{"compound": "trigonal CaMg5P4(11-20) surface", "space_group": "#164", "system": "8.4 Å film", "method": "HSE06", "electron affinity χ [eV]": 2.8}
{"compound": "orthorhombic Cs3H2F(001) surface", "space_group": "#71", "system": "13.0 Å film", "method": "LDA", "electron affinity χ [eV]": 1.0}
{"compound": "tetragonal BaZnTiSe4(100) surface", "space_group": "#125", "system": "16.3 Å film", "method": "HSE06", "electron affinity χ [eV]": 3.8}
{"compound": "rhombohedral MgHg2ZnTe4(11-20) surface", "space_group": "#160", "system": "9.0 Å film", "method": "vdW-DF-cx", "electron affinity χ [eV]": 3.8}
{"compound": "monoclinic Ag2TeS3(010) surface", "space_group": "#9", "system": "17.0 Å film", "method": "PBEsol+D3", "electron affinity χ [eV]": 3.7}
{"compound": "AgCuIn2Te4", "space_group": "I-42m", "system": "(100) surface, 12.6 Å film", "method": "HSE06", "electron affinity χ [eV]": 4.7}
{"compound": "monoclinic lithium monoarsenide(100) surface", "space_group": "#14", "system": "10.2 Å film", "method": "PBEsol", "electron affinity χ [eV]": 3.0}
{"compound": "triclinic BaSiTe3(100) surface", "space_group": "#2", "system": "11.3 Å film", "method": "r2SCAN", "electron affinity χ [eV]": 3.4}
{"compound": "Sb3AsS6", "system": "substitutional Te impurity at the S site (TeS) (site 4 of 6) in a sheet, 1 in 18", "method": "HSE06", "remark": "doubtful: the cell isn't fully relaxed", "electron affinity χ [eV]": 4.0}
{"compound": "In2Ga4Te3S3", "space_group": "Cm", "system": "sheet, 1 layer", "method": "r2SCAN+D3(BJ)-ATM", "remark": "doubtful", "electron affinity χ [eV]": 4.0}
{"compound": "tetragonal lithium orthoniobate(100) surface", "space_group": "#139", "system": "6.1 Å film", "method": "r2SCAN+D3(BJ)", "electron affinity χ [eV]": 4.3}
{"compound": "rhombohedral CdIn4P4Se(11-20) surface", "space_group": "#160", "system": "6.3 Å film", "method": "HSE12", "electron affinity χ [eV]": 4.2}